Calculated properties

When a F–vacancy defect pair (Fᵢ–v_{In}) in bixbyite In₂O₃ (on the In site with 6 O neighbours at a mean 2.19 Å, net spin 1 μB at charge -1 and 0 μB at charge -2) is calculated with DD-r²SCAN (remark: one charge is never the lowest (negative U); the same atoms are lower as another defect; it has rearranged away from the named sites), the (1−/2−) CTL above the VBM is 1.93 eV and the (1−/2−) CTL below the CBM is 1.59 eV. When a substitutional Mn impurity at the Ga site (MnGa) in Ga₃AlP₄ (space group P4̄3m) (an ordered alloy) is calculated with HSE06 hybrid DFT (remark: less sure for a partly filled d or f shell; this method missed its lab check), the (0/1−) CTL above the VBM is 0.41 eV and the (0/1−) CTL below the CBM is 1.88 eV. When Re on Ga's site in luzonite Ga3AlAs4 (space group P-43m) (an ordered alloy) is calculated with r²SCAN with HSE06 band edges (remark: spin-orbit coupling matters here, and is left out; less sure for a partly filled d or f shell; a charge may not be stable), the (2+/1+) CTL above the VBM is 0.03 eV, the (2+/1+) CTL below the CBM is 1.65 eV, the (0/1−) CTL above the VBM is 1.63 eV and the (0/1−) CTL below the CBM is 0.04 eV. We ran HSE06 + a hydrogenic model with r²SCAN's band mass on Te on P's site in GaAl3P4 (space group P-43m) (an ordered alloy) (remark: this method missed its lab check) and found that its (1+/0) CTL above the VBM is 2.16 eV and its (1+/0) CTL below the CBM is 0.15 eV. When a Ti–P defect pair (TiHf–PSi) in hafnon (HfSiO₄) (in its lowest form at each charge) is calculated with r2SCAN meta-GGA (remark: not checked against measurements), the (0/1−) CTL above the VBM is 5.04 eV, the pressure coefficient of ε(0/-1) − EV is 37 meV/GPa and the pressure coefficient of EC − ε(0/-1) is -12 meV/GPa. We ran DD-r²SCAN on a H–Sn defect pair (Hᵢ–Sn_{Si}) in α-quartz SiO₂ (in its lowest form at each charge) (remark: not checked against measurements) and found that its (0/1−) CTL above the VBM is 6.24 eV. We ran HSE06 hybrid DFT on a Ti–Li defect pair (TiGa–LiGa) in monoclinic Ga₂O₃ (in its lowest form at each charge) (remark: its two charges lie on unlike sites or axes; not checked against measurements) and found that its (0/1−) CTL above the VBM is 1.18 eV, its pressure coefficient of ε(0/-1) − EV is 6 meV/GPa and its pressure coefficient of EC − ε(0/-1) is 41 meV/GPa. When As on N's site next to As on N's site in wurtzite GaN (space group P63mc) (net spin 1 μB at charge +1 and 0 μB at charge 0) is calculated with r2SCAN meta-GGA (remark: this method missed its lab check), the (1+/0) CTL above the VBM is 0.78 eV and the (1+/0) CTL below the CBM is 1.59 eV. We ran DD-RSH-CAM on F on S's site in 3R-MoS2 (space group R3m) (on the 3a site with 3 Mo neighbours at a mean 2.40 Å) (remark: a charge may not be stable; this method missed its lab check) and found that its (0/1−) CTL above the VBM is 1.22 eV and its (0/1−) CTL below the CBM is 0.10 eV. We ran DD-PBE0 on r²SCAN geometries on an extra Ti atom in amorphous Si2N2O (mean over cells' lowest sites) (remark: not checked against measurements; a learned potential made the glass; the guest binds to a flaw of the glass in some cells; this method may prefer other sites) and found that its (3+/2+) CTL above the VBM is 0.92 eV and its (2+/1+) CTL above the VBM is 1.95 eV. We ran HSE06 hybrid DFT on a missing Se atom (VSe) in zinc-blende ZnSe (space group F4̄3m) (net spin 1 μB at charge +1 and 0 μB at charge 0) (remark: one charge is never the lowest (negative U)) and found that its (1+/0) CTL above the VBM is 0.93 eV and its (1+/0) CTL below the CBM is 1.49 eV. When Ge on Se's site in MgZn7Se8 (space group F-43m) (an ordered alloy, on the 16e site with 4 Zn neighbours at a mean 2.47 Å) is calculated with r²SCAN with HSE06 band edges (remark: an unsure finite-size correction; may be too deep; the host's gap may be too narrow), the (4+/2+) CTL above the VBM is 0.31 eV and the (4+/2+) CTL below the CBM is 2.19 eV. When amorphous SiO₂ with one added W atom (mean over cells' lowest sites) is calculated with PBEsol on r²SCAN geometries (remark: not checked against measurements; a learned potential made the glass; this method may prefer other sites), the (3+/2+) CTL above the VBM is 0.72 eV, the (2+/1+) CTL above the VBM is 1.23 eV and the (1+/0) CTL above the VBM is 2.78 eV. We ran DD-r²SCAN on La on Hf's site next to a vacancy of O in monoclinic HfO2 (space group P21/c) (in its lowest form at each charge) (remark: not checked against measurements) and found that its (0/1−) CTL above the VBM is 5.14 eV, its pressure coefficient of ε(0/-1) − EV is 16 meV/GPa and its pressure coefficient of EC − ε(0/-1) is -8 meV/GPa. When a substitutional Ag impurity at the Mg site (AgMg) in MgZnSe₂ (space group P4̄m2) (an ordered alloy) is calculated with DD-RSH-CAM (remark: less sure for a partly filled d or f shell; a charge may not be stable; a lower state may be missing; this method missed its lab check), the (2+/1+) CTL above the VBM is 0.04 eV and the (2+/1+) CTL below the CBM is 3.71 eV. When Ca on Cd's site in zinc-blende CdS (space group F-43m) is calculated with DD-RSH-CAM (remark: a charge may not be stable), the (2+/0) CTL above the VBM is 0.13 eV and the (2+/0) CTL below the CBM is 2.55 eV. When a Ti–N defect pair (TiSi–NC) in 4H-SiC (in its lowest form at each charge) is calculated with DD-r²SCAN (remark: not checked against measurements), the (1+/0) CTL above the VBM is 2.33 eV, the pressure coefficient of ε(+1/0) − EV is 12 meV/GPa and the pressure coefficient of EC − ε(+1/0) is -9 meV/GPa. When a substitutional Rh impurity at the Zr site (RhZr) in zircon (ZrSiO₄) is calculated with r²SCAN with HSE06 band edges (remark: less sure for a partly filled d or f shell; the carriers may be the host's own; a charge may not be stable; the host's gap may be too narrow), the (2−/3−) CTL above the VBM is 5.80 eV and the (2−/3−) CTL below the CBM is 0.65 eV. We ran HSE06 hybrid DFT on Au on Ga's site in zinc-blende GaP (space group F-43m) (in its lowest form at each charge) (remark: not checked against measurements) and found that its (1−/2−) CTL above the VBM is 1.00 eV, its pressure coefficient of ε(-1/-2) − EV is 7 meV/GPa and its pressure coefficient of EC − ε(-1/-2) is -27 meV/GPa. We ran r²SCAN with HSE06 band edges on a substitutional Mo impurity at the Zn site (MoZn) in MgZn₃Se₄ (space group P4̄3m) (an ordered alloy) (remark: less sure for a partly filled d or f shell; the host's gap may be too narrow) and found that its (2+/1+) CTL above the VBM is 1.01 eV, its (2+/1+) CTL below the CBM is 1.63 eV, its (1+/1−) CTL above the VBM is 2.11 eV and its (1+/1−) CTL below the CBM is 0.53 eV. When a Zn–F defect pair (ZnSn–FO) in rutile SnO₂ (space group P4₂/mnm) (in its lowest form at each charge) is calculated with HSE06 hybrid DFT (remark: not checked against measurements), the (0/1−) CTL above the VBM is 0.96 eV, the pressure coefficient of ε(0/-1) − EV is -3 meV/GPa and the pressure coefficient of EC − ε(0/-1) is 58 meV/GPa. When a substitutional vanadium impurity at the Mg site in MgO (space group Fm3̄m) (net spin 2 μB at charge +1 and 3 μB at charge 0) is calculated with DD-r²SCAN, the (1+/0) CTL above the VBM is 4.56 eV and the (1+/0) CTL below the CBM is 4.06 eV. When a substitutional W impurity at the Ti site (WTi) in antiferrodistortive SrTiO₃ (net spin 0 μB at charge +2 and 1 μB at charge +1) is calculated with DD-r²SCAN (remark: depends on the cell's size; may include a distortion of the host itself), the (2+/1+) CTL above the VBM is 3.46 eV and the (2+/1+) CTL below the CBM is 0.29 eV. We ran DD-RSH-CAM on Li on Ge's site in alpha-quartz GeO2 (space group P3121) (remark: the host's gap may be too wide) and found that its (2−/3−) CTL above the VBM is 6.79 eV and its (2−/3−) CTL below the CBM is 1.59 eV. We ran DD-RSH-CAM on an interstitial P atom (Pᵢ) in normal spinel MgAl₂O₄ (remark: a lower state may be missing; the guest may have taken a host atom's site; an unsure finite-size correction; the host's gap may be too wide; this method missed its lab check) and found that its (5+/3+) CTL above the VBM is 4.39 eV and its (5+/3+) CTL below the CBM is 4.85 eV. When an interstitial Au atom (Auᵢ) in Y₃Al₅O₁₂ garnet is calculated with r²SCAN with HSE06 band edges (remark: a lower state may be missing; spin-orbit coupling matters here, and is left out; less sure for a partly filled d or f shell; the host's gap may be too narrow), the (1+/1−) CTL above the VBM is 4.47 eV and the (1+/1−) CTL below the CBM is 1.79 eV. We ran r2SCAN meta-GGA on a Hf–Hf defect pair (HfSi–HfSi) in β-Si₃N₄ (space group P6₃/m) (in its lowest form at each charge) (remark: not checked against measurements) and found that its (1−/2−) CTL above the VBM is 4.23 eV, its pressure coefficient of ε(-1/-2) − EV is -6 meV/GPa and its pressure coefficient of EC − ε(-1/-2) is 20 meV/GPa. We ran HSE06 hybrid DFT on a substitutional Cd impurity at the Hf site (CdHf) in HfZrO₄ (space group P2₁) (an ordered alloy) (remark: the host's gap may be too narrow) and found that its (0/2−) CTL above the VBM is 1.18 eV and its (0/2−) CTL below the CBM is 4.55 eV. We ran HSE06 hybrid DFT on a vacancy–Mg defect pair (VO–MgZn) in zincite (ZnO) (net spin 0 μB at charge +2 and 1 μB at charge +1) (remark: one charge is never the lowest (negative U); the pair isn't bound at some charges) and found that its (2+/1+) CTL above the VBM is 2.05 eV and its (2+/1+) CTL below the CBM is 0.49 eV. When Hf on Cd's site in Mg3CdTe4 (space group P-43m) (an ordered alloy) is calculated with HSE06 hybrid DFT (remark: spin-orbit coupling matters here, and is left out; less sure for a partly filled d or f shell; the host's gap may be too narrow), the (2+/1+) CTL above the VBM is 1.38 eV, the (2+/1+) CTL below the CBM is 1.37 eV, the (1+/0) CTL above the VBM is 2.32 eV and the (1+/0) CTL below the CBM is 0.43 eV. We ran HISS on a vacancy–O defect pair (VAs–OAs) in zinc-blende GaAs (space group F4̄3m) (net spin 1 μB at charge -1 and 0 μB at charge -2, in a metastable form at charge -1) (remark: one charge is never the lowest (negative U); the same atoms are lower as another defect; this method missed its lab check) and found that its (1−/2−) CTL above the VBM is 1.30 eV and its (1−/2−) CTL below the CBM is 0.43 eV. We ran HISS on a vacancy–Sc defect pair (VAl–ScAl) in 2H-AlN (net spin 2 μB at charge -1 and 1 μB at charge -2) (remark: this method missed its lab check) and found that its (1−/2−) CTL above the VBM is 2.90 eV and its (1−/2−) CTL below the CBM is 3.72 eV.